Simulation summary

crystal	symmetry	method	atomic volume [Å³/atom]
Pb2AgTlF6	P3m1	r²SCAN	18
Ir3W	P63/mmc	PBE	15